With PBEsol, we obtain for the band of the scissor of SiH2 bonded to two Si (one mode per cell) at the reacting site before the step H* + H* → H2(g) (with one atom from each of two neighbouring top atoms that aren't dimerised (SiH-H and GeH-H); each site atom also has an outer H) on H:Si(001)-2×1 (cell area 2.4 nm²) a harmonic frequency of 852 cm-1.